Simulation summary

Within r2SCAN+rVV10 with HSE06 band edges, the cubic AlSb(110)/cubic CaF2(110) heterojunction is found to have a valence band discontinuity ΔE_v (positive if higher in AlSb) of 5.62 eV and a conduction band discontinuity ΔE_c (positive if higher in AlSb) of -2.31 eV.

Cc Ga2Se3(010) on R3m BaTiO3(11-20) was studied in r2SCAN+rVV10, where its ideal work of separation (W_sep) equals 1.00 J/m^2, its closest atomic contact across the interface equals 1.88 Å and its interface dipole barrier equals 1.41 eV.